DFT results

shorted MIM capacitor with a wurtzite Al0.67Sc0.33N(0001) dielectric and Al(111) electrodes, 8 cation planes thick, ordered alloy with zigzag chains of the rarer cation, fcc Al strained to fit the film, abrupt single-domain model, polarized from bottom to top, with one N vacancy in the outermost layer at the bottom interface, one per 55 Å², neutral cell, planes counted from the interface that the polarization points away from by r2SCAN+rVV10 (remark: not checked against measurements; an electrode reconstructed) → out-of-plane polar displacement of cations relative to anions in cation layer 7 0.50 Å, out-of-plane polar displacement of cations relative to anions in cation layer 8 0.55 Å
In-Ga-Zn oxide (amorphous, 1:3:6 metal atomic ratio), Zn atom (bonded to 4 O; 2.62 Å from the defect) at interstitial H (charge +1; as a hydroxyl; nearest metals Ga at 2.4 Å, Zn at 2.6 Å, Zn at 2.6 Å, Ga at 2.8 Å and Zn at 3.1 Å) by DFT-r2SCAN (remark: such values missed their lab check; a learned potential made the glass) → electric quadrupole interaction constant C_Q(⁶⁷Zn) 16.2 MHz, η_Q 0.48
Ga(CH3O)2(CH3) + CH3OH → Ga(CH3O)3 + CH4 (gas-phase protonolysis) by transition-state theory with Eckart tunneling on PBE0-D3(BJ)//ωB97X-D3(BJ) (remark: the same calculation in ωB97M-V missed its lab check on rates) → log10 k at 100 °C (high-pressure limit, k in cm³ molecule⁻¹ s⁻¹) -22.6, log10 k at 200 °C (high-pressure limit, k in cm³ molecule⁻¹ s⁻¹) -21.1, log10 k at 300 °C (high-pressure limit, k in cm³ molecule⁻¹ s⁻¹) -20.0, log10 k at 400 °C (high-pressure limit, k in cm³ molecule⁻¹ s⁻¹) -19.1
hafnium zirconate (HfZrO4) (space group Pc, #7), vacancy–silicon defect pair (VO–SiHf), O position, neighbour shell 2 Hf + 2 Zr averaging 2.19 Å, spin moment 1 μB at q = +1, 0 μB at q = 0, metastable at q = 0 by HISS (remark: one charge is never the lowest (negative U); the host also self-traps holes; such values missed their lab check) → full width at half maximum of the emission band at 0 K for hole capture at charge 0 0.51 eV
N vacancy with 2 H atoms added near the interface between Al2SiO5 and GaN(0001), d = 1.5 Å into GaN, interface 1: Ga-polar GaN(0001)/Al2SiO5 by DFT-HSE06 (remark: one site in one model; the passivant doesn't stay bonded at the defect; the defect moves or rebonds away from this site) → total spin magnetization in charge state +5 0.00 μB
antipolar orthorhombic (Pbca) Hf0.75Zr0.25O2 with uncompensated vacancies on 6.25% of the O sites, stress-free, one quasi-random Hf24Zr8O60 cell by r2SCAN+rVV10 → cell volume normalised by the number of cation sites 32.83 Å^3
(0001) face of beta-Si3N4 bearing 6.0 NH2 and 6.0 NH species per square nanometre, C atom (in a molecule with no bond to the surface; bonded to 4 C) of intact adsorbed dicobalt hexacarbonyl tert-butylacetylene, surface coverage 0.67 nm⁻² by r2SCAN ΔSCF on r2SCAN+rVV10 geometries (remark: not checked against measurements) → core-level C 1s binding-energy shift (relative to C bonded to 4 C in gaseous CCTBA) -0.91 eV, initial-state part of the C 1s shift (relative to C bonded to 4 C in gaseous CCTBA) -0.22 eV, final-state (screening) part of the C 1s shift (relative to C bonded to 4 C in gaseous CCTBA) -0.69 eV
Mn diffusion in bulk hcp Ru by DFT-r2SCAN (remark: this method missed its lab check) → sum of migration energy and any defect formation energy 4.98 eV